Computed values

Q: What does hybrid DFT (HSE06) give for triclinic NiMn3Cr2P6O24 [P1, triclinic]?
A: The calculated direct band gap is 2.04 eV.